1. Suzuki-type Li6CoCl8: r2SCAN+U magnetic moment 0.0 μB/atom
2. ordered Rb0.5Na0.5FeO2 [C2221, orthorhombic]: PBE magnetic moment 0.0 μB/atom
3. KNiPt4Si3 [Cmcm]: r²SCAN magnetic moment 0.0 μB/atom
4. Cs2RbCeI6 [I4/m, tetragonal]: r2SCAN+U (remark: the magnetic order is undecided) magnetic moment 0.1 μB/atom
5. Rb2PbO3 [Cmc21, orthorhombic]: PBE magnetic moment 0.0 μB/atom
6. Ho4CoNi3 [Pm, monoclinic]: r²SCAN (remark: 4f moments left out) magnetic moment 0.0 μB/atom
7. LiFeCl3 [Amm2, orthorhombic]: r2SCAN+rVV10 magnetic moment 0.4 μB/atom
8. MnCoSi2 [P21, monoclinic]: r2SCAN+rVV10 magnetic moment 0.5 μB/atom
9. ThFe2Be2 [Fmmm]: r²SCAN magnetic moment 0.8 μB/atom
10. YbLuO3 [R3c, rhombohedral]: r²SCAN magnetic moment 0.2 μB/atom
11. CaThF6 [P-6m2, hexagonal]: PBE0 magnetic moment 0.0 μB/atom
12. CeMg6Zn3 [P6/mmm, hexagonal]: r²SCAN (remark: the magnetic order is undecided) magnetic moment 0.0 μB/atom
13. BeHF3 [Pnma]: PBE magnetic moment 0.0 μB/atom
14. CsLiS [P63/mmc, hexagonal]: r2SCANh magnetic moment 0.0 μB/atom
15. K3CoF6 [P21/c, monoclinic]: r2SCAN+U (remark: the magnetic order is undecided) magnetic moment 0.0 μB/atom
16. LiCuSe [P42/mmc, tetragonal]: HSE06 magnetic moment 0.0 μB/atom
17. Ni7O8 [Fm-3m, cubic]: HSE06 magnetic moment 0.0 μB/atom
18. CaBi3O4Te2 [Amm2]: r²SCAN magnetic moment 0.0 μB/atom
19. lambda-MnO2: r²SCAN magnetic moment 0.0 μB/atom
20. KMgP [P4/nmm, tetragonal]: HSE06 magnetic moment 0.0 μB/atom
21. Li2LaAgP2 [P3m1, trigonal]: r2SCAN+rVV10 magnetic moment 0.0 μB/atom
22. ordered K0.5Na0.5NiF3 [Pmn21, orthorhombic]: r²SCAN magnetic moment 0.0 μB/atom
23. Na3Ga2Bi3 [Cmcm, orthorhombic]: r2SCAN+rVV10 magnetic moment 0.0 μB/atom
24. LiScS2 [Cm, monoclinic]: r²SCAN magnetic moment 0.0 μB/atom
25. NaSbSe2 [Pc, monoclinic]: r2SCANh magnetic moment 0.0 μB/atom
26. LaMn12B6 [C2/m, monoclinic]: r²SCAN magnetic moment 0.0 μB/atom
27. Mn2V3O5 [Immm, orthorhombic]: r2SCAN+U magnetic moment 0.7 μB/atom
28. GdNi5H3 [P31m]: r²SCAN magnetic moment 0.0 μB/atom
29. Ag3Bi2Te3I3 [P31m, trigonal]: r2SCAN+D4 magnetic moment 0.0 μB/atom
30. BaO [Cmcm, orthorhombic]: r2SCANh magnetic moment 0.0 μB/atom
31. Cu2MgO2 [P41212, tetragonal]: r²SCAN magnetic moment 0.0 μB/atom
32. HgSO4 [Pmn21, orthorhombic]: HSE06 magnetic moment 0.0 μB/atom